With r2SCAN, we obtain for orthorhombic GeN [Pnnm, orthorhombic] an energy of formation of -0.04 eV/atom.
Calculations on SrTiInSi2 [Pmn21] with r2SCAN yield an energy of formation of -0.33 eV/atom.